GaAlN2 (Pmc21), Fe substituting for Ga, 1 in 8; GGA-PBEsol; calculated widest band gap in the vicinity of the Fermi level 1.123 eV; calculated ε(lowest unoccupied) − ε(highest occupied) 1.123 eV
L21 MnNi$_2$Sb; GGA-PBEsol; a 5.969 Å; crystal density 9.185 g/cm^3; nearest-neighbor distance averaged over all atoms 2.585 Å; minimum interatomic distance 2.585 Å; vs experimental value: a = 5.985 Å (L2_1 (Heusler))